Simulation summary

At the r²SCAN ΔSCF on r²SCAN+rVV10 geometries level, an N atom (in C6H19N2Si, which has no bond to the surface; bonded to 2 C and Si) of reacted SiMe2(NMe2)2 (turned into C6H19N2Si (with H from the slab, with no bond to the surface)) on TiN(111), with a full layer of O in the places of the next N, and H on one O in three (coverage 1.08 per nm²) (remark: not checked against measurements; an idealized termination; other products may be lower) shows an initial-state part of the N 1s shift (relative to N bonded to 2 C and Si in gaseous SiMe2(NMe2)2, after adding the adsorbate-free surface's work function) of 1.78 eV.